Calculated properties

Task: estimate the r²SCAN ΔSCF result for a pair made of a N-on-O substitution and a C-on-O substitution (NO–CO) in α-Al$_2$O$_3$ (charge -1, atom: Al with 4 O at 1.82 to 2.29 Å, 1 N at 1.83 Å and 1 C at 1.94 Å, 1.8 Å from the defect) (remark: such values missed their lab check, which had only other elements).
Answer: ΔE$_B$(Al 2p) relative to the perfect crystal -1.84 eV, initial-state term of ΔE$_B$(Al 2p) (defective minus perfect crystal) -1.61 eV and screening contribution to the Al 2p binding-energy shift with respect to the pristine crystal -0.23 eV